Calculated properties

crystal, space group, system, theory, remark, result
La₂Pt₃AgGe₄, No. 115, "neutral Ge on the Pt site (5-fold site), 30 atoms per supercell", r2SCAN meta-GGA, -, density of states within about 0.4 eV of the Fermi level 0.395 states/eV per atom
Zr₂Ru₃NiGe₃, No. 38, -, DFT (PBEsol), -, bulk modulus 197 GPa
CsLiPbSe₂, -, "film, in (001) orientation,, about 10 Å thick, orientation given in the ordered crystal's axes, with thallium in place of the outermost cesium", HSE06 hybrid DFT, -, ionization potential 4.99 eV
HfSc2Pt2Ag3, Amm2, -, r2SCAN+rVV10, -, theoretical band gap 0.00 eV
MgTiNi, No. 129, -, r2SCAN meta-GGA, -, volume 15.6 Å³ per atom
LaB₂C, No. 166, "neutral B on the C site, 48 atoms per supercell", r2SCAN+SOC, -, density of states within about 0.4 eV of the Fermi level 0.278 states/eV per atom
TaNbC2, I41/amd, "(101) surface, 11.9 Å film", r2SCAN meta-GGA, -, density of states within about 0.2 eV of the Fermi level 0.299 states/eV per atom
ZrV₅Ir₂, No. 115, -, DFT-LDA, doubtful: it includes the strain energy of another functional's geometry, energy of formation -0.39 eV per atom